Simulation summary

DFT (PBEsol) run on LiMoC₂ (R3̄m, rhombohedral) finished: volume per atom = 10.3 Å³/atom
DFT (PBEsol) run on CdZnO₂(010) (Pmc2₁, orthorhombic), 18.0 Å film finished: ionisation energy = 5.60 eV
PBE0@PBE run on YNbO₄(001) (P2/c, monoclinic), 5.3 Å film finished: ionisation energy = 8.83 eV
DFT (PBEsol) run on Au, thin film exposing the (111) face, about 12 Å thick, with Ni for the outermost Au finished: total magnetic moment per atom = 0.23 μ_B/atom
DFT-LDA run on V₅B₂Si (Fmmm, orthorhombic), hafnium dopant on a vanadium site (Hf_V) (3-fold site), 1 in 20 finished: mean density of states in a window of roughly ±0.4 eV centred on EF = 0.494 states/eV per atom
DFT (PBEsol) run on B1 AlN(001), 4.0 Å film finished: ionisation energy = 5.02 eV [measured: AlN (P63mc): ionisation energy 9.5 eV (air-exposed epitaxial film, unchanged after sputter and anneal, synchrotron ARUPS)]
DFT-LDA run on HfNb₃Ti₂C₆(100) (C2/m, monoclinic), 19.9 Å film finished: mean density of states in a window of roughly ±0.2 eV centred on EF = 0.265 states/eV per atom
r2SCAN+D3(BJ)-ATM run on Bi₃Sb₃Se₄Te₅ (Cm, monoclinic), two-dimensional crystal, 1 layer (remark: doubtful) finished: electron affinity (EA) = 4.34 eV
PBE+D3(BJ) run on GeSi2N4 (P21/m), (010) surface, 5.9 Å film finished: ionisation energy = 6.20 eV
DFT (PBEsol) run on TiWMoC2 (R3m), neutral C vacancy (next to 3 Mo and 3 W), 35-atom cell finished: mean density of states in a window of roughly ±0.4 eV centred on EF = 0.540 states/eV per atom
PBE+D3(BJ) run on CdCl2 (R-3m), sheet, 1 layer finished: cleavage energy Ecl = 0.19 J m-2
PBE+D3(BJ) run on Pb3SnI8 (P2/m) finished: bulk elastic modulus = 13 GPa